Simulation summary

Within r2SCAN-D4//ωB97X-D3(BJ), the gas-phase ion-pair dissociation e⁻ + FNO → NF⁺ + O⁻ + e⁻ (remark: not checked against measurements) is found to have an Eth (thermochemical, 0 K) of 16.71 eV. Within r2SCAN with semicore states, a Zn atom (bonded to 5 O at 1.94 to 2.19 Å) in amorphous Ga-Zn oxide (Ga:Zn = 1:1) (defect-free, quenched sample 2) (remark: such values missed their lab check; a learned potential made the glass) is found to have a ⁶⁷Zn C_Q of 9.3 MHz. Zr substituting for Si at the (111) coherent twin boundary in silicon carbide (SiC) (F-43m) (rotational twin, charge state 0) was studied in PBEsol on r2SCAN geometries (remark: not checked against measurements), where its segregation energy at the site closest to the fault plane (negative = bound) equals 0.050 eV and its segregation energy at the lowest-energy site near the fault (negative = bound) equals -0.157 eV. The reaction C2H5S* → C2H4 + SH* at a full inhibitor layer of ethanethiol (bound by EtSH → C2H5S* + ½ H2; 5.9 per nm²) on bare Mo(110) (1.54 nm² cell) was studied in rev-vdW-DF2//r2SCAN+rVV10 (remark: r2SCAN+rVV10 missed its lab check on layers' densities and losses), where its activation energy (E_act) equals 1.32 eV, its reaction energy before product desorption equals 1.09 eV, its ΔE_rxn to the separated products equals 1.33 eV and its desorption energy E_des of the gas-phase product equals 0.24 eV. Within HISS, amorphous indium zinc oxide (In:Zn = 1:1 in atomic ratio) with interstitial hydrogen (sample #7 (162 atoms), Fermi level at the CBM, relative to ½H2) (remark: a learned potential made the glass; not checked against measurements) is found to have an E_f at the most stable site (q = +1) of -1.11 eV and a formation energy at the energetically preferred site for net charge -1, taking only the hydride form for the -1 state of 0.48 eV. a parallel bilayer of HfS2 on GaS midway between AbbA BcA and AbbA CaB stacking (stacking written from the bottom layer up, anion sites capitalized, lattice mismatch fully accommodated by strain) was studied in optB86b-vdW (remark: not checked against measurements; sensitive to the choice of valence shells), where its energy measured from the AbbA BcA stacking sequence equals 18.06 meV per unit cell and its interlayer distance between facing atomic planes equals 3.166 Å. Within r2SCAN meta-GGA, P impurity at the (11-23) symmetric tilt boundary with [1-100] tilt axis in hexagonal close-packed Ru (energetically preferred site, 0.83 nm² of boundary area per solute atom) is found to have a distance from the P solute to the nearest Ru atom of 2.40 Å, a Bader charge on the P solute atom of -0.28 e and a Voronoi volume VV of solute P of 13.8 Å^3. A Ga atom (bonded to 5 O; to 4 O without the defect; 2.06 Å from the defect) at an O vacancy (charge 0; the missing O was bonded to 1 In and 2 Ga; nearest metals In at 1.6 Å, Ga at 1.7 Å, Ga at 2.1 Å, Ga at 3.5 Å and Ga at 3.7 Å) in amorphous phase of In-Ga-Zn-O with 1:2:1 cation stoichiometry was studied in r2SCAN meta-GGA (remark: not checked against measurements; a learned potential made the glass; with the core hole its sign may differ), where its Ga 1s binding energy shift in the initial-state approximation, relative to the Ga mean in the pristine film equals -0.12 eV and its initial-state contribution to the Ga 1s binding energy shift, referenced to the same atom with no defect present equals -0.23 eV. Mo on Ga's site in wurtzite GaN (P63mc) (net spin 0 μB at charge +3 and 1 μB at charge +2) was studied in r2SCAN meta-GGA (remark: such values missed their lab check), where its PL FWHM (0 K, electron capture, initial charge +3) equals 0.44 eV. The carbon interstitial in beta-silicon nitride (spin state with total moment 1 μB for defect charge +1 and 2 μB for defect charge 0, metastable form of the defect at charge +1) was studied in r2SCAN meta-GGA (remark: this method missed its lab check), where its trap level Et − Ev (+/0) equals 0.38 eV and its donor ionization energy (+/0) equals 4.61 eV. Within r2SCAN meta-GGA, slip on (110) with slip vector [001] in rhodium aluminide (RhAl) (Pm-3m) (2% biaxial tensile strain in the plane) (remark: not checked against measurements; the true top may lie between two points) is found to have an unstable stacking-fault energy, also relaxed sideways of 960 mJ/m² and a u_max/u_slip on the γ-line, relaxed both normal to the plane and sideways of 0.71. Within r2SCAN meta-GGA, silicon dioxide (SiO2) (P3_121) (trigonal α-quartz lattice, 1D strain along the (10-10) plane normal, transverse lattice vectors frozen) is found to have a lowest normal-mode frequency of a small supercell at tensile strain ε = 36% (centre-of-mass translations omitted, negative for an unstable mode) of 1.96 THz. the aqueous oxidation of the Si-Si bond of SiF3-Si(SiH3)3 (a cluster model of silicon) by peracetic acid (3 further explicit waters, etchant at 1 mol/L, multistep oxidation) was studied in r2SCAN-D4/SMD//B3LYP-D4 (remark: this method missed its lab check), where its overall free-energy barrier ΔG‡ (25 °C, largest climb from the reactants or any earlier minimum) equals 29.3 kJ/mol and its log10 of the reaction rate per bond in 1/s from the Eyring equation at 25 °C with 1 M etchant equals 7.7. Within r2SCAN-D4//ωB97X-D3(BJ), the gas-phase dissociative ionization e⁻ + SiCl4(NHMe2) → SiCl3(NHMe2) + Cl⁺ + 2 e⁻ (remark: not checked against measurements) is found to have an Eth (thermochemical, 0 K) of 17.09 eV. Within B3LYP-D4/C-PCM with no outer waters, NbOF4(H2O)⁻ (aq) (singlet state, distorted octahedral geometry) is found to have a niobium–fluorine bond length of 1.952 Å, a Nb–O bond length for the oxo ligand of 1.733 Å and a Nb–OH₂ distance of 2.464 Å. Within RPBE on r2SCAN+rVV10 geometries, one Au atom on free-standing pristine monolayer h-BN, at 4% biaxial tension (remark: the same calculation in r2SCAN+rVV10 missed its lab check) is found to have a binding strength at the deepest site, measured from the isolated atom (positive if bound) of -0.14 eV and an ETS (through-sheet penetration, free atom = 0) of 7.52 eV. Zinc replacing indium neighboring the hydrogen interstitial in bixbyite indium sesquioxide (charge +1, spin 1/2, on the In site with 6 O at a mean 2.19 Å, about C1 symmetry, nucleus: In with 6 O at 2.13 to 2.29 Å, 4.79 Å from the atom with the most spin) was studied in r2SCAN on HSE06 geometries (remark: the sign means little, as η is near 1), where its e²Qq/h of ¹¹⁵In equals -92.5 MHz. the gas-phase reaction SiEt4 + H2S → SiEt3(SH) + C2H6 was studied in ωB97M(2)//PBE0-D3(BJ) (remark: not checked against measurements; the barrier from the reactants' complex may be much higher), where its enthalpy of activation at 298 K (one step, relative to separated reactants) equals 212.4 kJ/mol. the gas-phase dissociative ionization e⁻ + OCH2CF3 → CF3⁺ + HCHO + 2 e⁻ (parent molecule: 2,2,2-trifluoroethoxyl radical) was studied in r2SCAN-D4//ωB97X-D3(BJ) (remark: not checked against measurements), where its Eth (thermochemical, 0 K) equals 10.00 eV. An O atom (bonded to 2 In and 1 Ga at 1.86 to 2.15 Å) in InGaZnO4 quenched into the amorphous state at 270 K ps⁻¹ (quenched, defect-free, sample ID 1) was studied in r2SCAN with semicore states (remark: such values missed their lab check; a learned potential made the glass), where its NQCC C_Q for ¹⁷O equals 3.77 MHz. Silicon replacing zinc neighboring a vacancy on the zinc sublattice in zinc(II) oxide (ZnO) (charge +2, spin 1, about Cs symmetry, nucleus: Zn with 4 O at 1.93 to 2.01 Å, 2.01 Å from the atom with the most spin, mean of 2 alike) was studied in HSE06 hybrid DFT (remark: the isotropic part lacks core polarization), where its ⁶⁷Zn HFC tensor eigenvalue of least magnitude equals -6.65 MHz, its ⁶⁷Zn HFC tensor eigenvalue of intermediate magnitude equals -9.59 MHz and its principal component of A(⁶⁷Zn) with the largest absolute value equals -10.1 MHz. A C atom (bonded to 3 H and Si; one of 2 alike) of intact adsorbed SiMe2(NMe2)2 on adsorbate-free Ir (111) facet (0.98 nm⁻² coverage) was studied in r2SCAN ΔSCF on r2SCAN+rVV10 geometries (remark: not checked against measurements; the hole is probably overscreened in this small cell), where its ΔBE(C 1s) vs. C bonded to 3 H and Si in Me2Si(NMe2)2(g) after adding Φ of the adsorbate-free surface equals 0.33 eV and its final-state (screening) part of the C 1s shift (relative to C bonded to 3 H and Si in gaseous SiMe2(NMe2)2, after adding the adsorbate-free surface's work function) equals -2.04 eV. Within binary-encounter-Bethe (BEB) theory on Hartree-Fock orbitals with an ωB97M-V threshold, gaseous RhCl3 (name: rhodium trichloride) (remark: not checked against measurements; Hartree-Fock's electronic state may differ from DFT's; a ground state's spin is unsure) is found to have a total electron-impact ionization cross section at the peak of 13.8 Å² and an electron kinetic energy at the ionisation cross-section peak (E_peak) of 75 eV. gaseous HfF4(PMe3) (name: tetrafluoro(trimethylphosphine)hafnium) was studied in ωB97M-V without VV10//ωB97X-D3(BJ) (remark: not checked against measurements), where its mean static electronic polarizability volume α′ equals 14.7 Å^3. Within r2SCAN + spin-orbit coupling + Boltzmann transport with a constant mean free path, MnP-type palladium monosilicide (at the r2SCAN equilibrium geometry, lattice constants ordered b < a < c) (remark: not checked against measurements) is found to have a Δρ⊥/ρ0 (orbital, averaged over three axes, Bλ = 100 T·nm) of 1.6 %, a Δρ⊥/ρ0 (orbital, averaged over three axes, Bλ = 1000 T·nm) of 36 %, a three-axis-averaged longitudinal orbital magnetoresistance at Bλ = 100 T·nm of 0.46 % and a three-axis-averaged longitudinal orbital magnetoresistance at Bλ = 1000 T·nm of 9.7 %. Within LAK on r2SCAN geometries, an O atom (bonded to 4 In; 3.57 Å from the defect) at an O vacancy holding one H (charge +1; as H on metal; the missing O was bonded to 3 In; nearest metals In at 2.1 Å, In at 2.3 Å, In at 2.4 Å, In at 2.9 Å and Zn at 3.2 Å) in amorphous In-Ga-Zn oxide (In:Ga:Zn = 10:1:1) (remark: such values missed their lab check; a learned potential made the glass) is found to have a NQCC C_Q for ¹⁷O of 1.42 MHz. Within ωB97M-V//ωB97X-D3(BJ), the gas-phase dissociative electron attachment e⁻ + PMe2(OtBu) → PMe(OtBu)⁻ + CH3 (remark: not checked against measurements) is found to have an Eth (thermochemical, 0 K) of 2.55 eV. the reactant-side complex (gas-phase oxidative addition, Ru(C6H6) + HCl → RuH(C6H6)Cl) (triplet electronic state) was studied in ωB97M-V//ωB97X-D3(BJ) (ωB97X-V for some structures) (remark: not checked against measurements), where its H_rel (298 K, separated reactants as zero) equals -43.1 kJ/mol. Within ωB97M-V/SMD//B3LYP-D4, the intermediate in the aqueous cleavage of the Si-F bond of Si(OSiH3)3-F (a cluster model of fluorinated SiO2) by acid hydrolysis with H3O⁺ (3 further explicit waters, etchant at 1 mol/L, associative path; at this point: adduct) is found to have a WBI of the Si–F bond to the leaving group of 0.53, an IAO partial charge of the central Si of 1.92 e and a leaving F atom charge (IAO) of -0.61 e. An O atom (bonded to 1 In and 2 Zn; 3.80 Å from the defect) at interstitial H (charge +1; as a hydroxyl; nearest metals Zn at 2.4 Å, Zn at 2.5 Å, Zn at 2.6 Å, Zn at 2.6 Å and Zn at 2.7 Å) in amorphous indium zinc oxide with an atomic In:Zn ratio of 1:5 was studied in r2SCAN meta-GGA (remark: such values missed their lab check; a learned potential made the glass; includes a lasting rearrangement of the glass), where its NQCC C_Q for ¹⁷O equals 3.56 MHz and its ηQ equals 0.58. monoclinic (P21/c) HfO2 with B on 12.5% of the cation sites and compensating vacancies on 3.12% of the O sites (stress-free, one quasi-random Hf28B4O62 cell) was studied in DFT-LDA (remark: not checked against measurements), where its smallest pseudocubic lattice constant equals 5.061 Å, its intermediate pseudocubic lattice constant equals 5.092 Å and its max(apc, bpc, cpc) equals 5.217 Å. Within r2SCAN-D4//ωB97X-D3(BJ), gaseous ZrF⁺ (triplet, cation of: zirconium monofluoride) (remark: the singlet is spin-contaminated, so the true gap is probably about twice this) is found to have a singlet–triplet electronic energy gap (ES − ET) of 0.21 eV.